First-principles data

[DFT (r2SCAN)] an O vacancy holding two H in amorphous InGaZnO4 (cooled at 270 K/ps), Fermi level at the conduction band minimum, against ½O2 and ½H2 (remark: a learned potential made the glass; not checked against measurements): σ of the defect formation energy E^f over all sampled sites for q = +2 = 0.54 eV, σ of the defect formation energy E^f over all sampled sites for q = 0 = 0.69 eV